DFT results

PBEsol predicts that the (110) Zr6N5 surface (C2/m) (9.3 Å thick layer) has a surface formation energy of 2.4 J m-2.
HSE06 predicts that the (110) TiTaNiAu surface (P4mm) (4.5 Å thick layer) (remark: doubtful: it includes the strain energy of another functional's geometry) has a surface formation energy of 2.1 J m-2.
HSE12s predicts that the (110) RhNi4 surface (I4/mmm) (5.4 Å thick layer) (remark: doubtful: it includes the strain energy of another functional's geometry) has a surface formation energy of 0.9 J m-2.
r²SCAN predicts that the (010) InAl2Sb3 surface (Imm2) (13.3 Å thick layer) has a surface formation energy of 0.6 J m-2.
r²SCAN gives the (11-20) NiCuAl3 surface (R3m) (6.9 Å thick layer) a surface formation energy of 1.4 J m-2.
r²SCAN predicts that the (010) KCNSe surface (P21/c) (7.5 Å thick layer) has a surface formation energy of 0.1 J m-2.
r²SCAN predicts that the (010) BaCu2P4 surface (Fddd) (12.6 Å thick layer) has a surface formation energy of 0.8 J m-2.
HSE06 gives the (11-20) Cs5AuAs2 surface (R-3m) (6.1 Å thick layer) a surface formation energy of 0.1 J m-2.
GAM gives the (0001) Mg4Pt3 surface (R-3m) (14.1 Å thick layer) a surface formation energy of 0.7 J m-2.
r²SCAN predicts that the (110) Ce2Si7 surface (Cmmm) (11.4 Å thick layer) has a surface formation energy of 1.0 J m-2.
HSE06 gives the (100) LaPd2SbP surface (P4/nmm) (6.7 Å thick layer) (remark: doubtful: it includes the strain energy of another functional's geometry) a surface formation energy of 1.0 J m-2.
PET-MAD-S 1.6 (machine-learned potential) gives the (100) surface of LaAu2GaSi (P4/nmm) (4.3 Å film) a surface formation energy of 1.2 J m-2.